Computed values

[HSE] diamond (C), (C_i–As_C) defect complex, charge 0, spin 1/2, about Cs symmetry, nucleus: As with 5 C at 1.79 to 2.01 Å, part of the defect, 2.41 Å from the atom with the most spin (remark: its atoms moved far from the named sites; the isotropic part lacks core polarization; in a test radical the isotropic part was over 25% off the all-electron value): ⁷⁵As hyperfine principal component A_1 (ordered by increasing magnitude) = 2.72 MHz, ⁷⁵As A-tensor principal value (second largest in magnitude) = 3.35 MHz, arsenic-75 hyperfine tensor eigenvalue with the largest absolute value = 5.35 MHz